First-principles data

| Crystal | Symmetry | Theory | Remark | Magnetic moment per atom [Bohr magnetons per atom] | measured |
|---|---|---|---|---|---|
| TiCu6Zn | Pmm2 | r2SCAN+rVV10 | the magnetic order is undecided | 0.09 | - |
| spinel manganese ferrite | - | r2SCAN+U | - | 0.71 | saturation moment per atom 0.657 μB (spinel, 0 K) |
| HgAl2S4 | I-4 | HSE | - | 0.00 | - |
| Mg₈ScAl₁₅Ge₈N₃₂ | I4̄, no. 82 | r2SCANh | - | 0.00 | - |
| tetragonal platinum(II) oxide | - | GGA-PBEsol | - | 0.00 | - |
| AgHg₃Cd₈Se₁₂ | P1, no. 1 | r2SCAN+rVV10 | - | 0.00 | - |
| TaMo₄ | I4/m, no. 87 | r²SCAN | - | 0.00 | - |
| WSe₁₁F₇₂ | P3̄, no. 147 | optB86b-vdW | - | 0.00 | - |